Computed values

wurtzite AlN [P63mc, hexagonal], pair made of beryllium replacing aluminum and germanium replacing aluminum, charge +1, spin 1/2, about C1 symmetry, nucleus: N with 3 Al at 1.88 to 1.89 Å, with the most spin | DFT-HSE06 | principal ¹⁴N hyperfine value (smallest in size): -13.1 MHz | principal ¹⁴N hyperfine value (middle in size): -13.1 MHz | principal ¹⁴N hyperfine value (largest in size): 92.9 MHz | core-polarization part of the isotropic ¹⁴N hyperfine coupling: -35.1 MHz
α-GaN, pair made of cadmium replacing gallium and zinc replacing gallium, charge -1, spin 1/2, about C1 symmetry, nucleus: N with 3 Ga at 1.92 to 1.93 Å and 1 Zn at 2.02 Å, 3.07 Å from the atom with the most spin | DFT-HSE06 | principal ¹⁴N hyperfine value (smallest in size): 5.90 MHz | principal ¹⁴N hyperfine value (middle in size): 5.93 MHz | principal ¹⁴N hyperfine value (largest in size): 23.7 MHz | core-polarization part of the isotropic ¹⁴N hyperfine coupling: -5.97 MHz
h-BN, pair made of carbon replacing boron and the boron vacancy, at the measured lattice, charge 0, spin 1, about Cs symmetry, nucleus: N with 1 C at 1.30 Å and 1 B at 1.45 Å, 2.77 Å from the atom with the most spin | DFT-HSE06 (remark: not fully relaxed) | principal ¹⁴N hyperfine value (smallest in size): 31.6 MHz | principal ¹⁴N hyperfine value (middle in size): 32.6 MHz | principal ¹⁴N hyperfine value (largest in size): 48.7 MHz | core-polarization part of the isotropic ¹⁴N hyperfine coupling: -5.23 MHz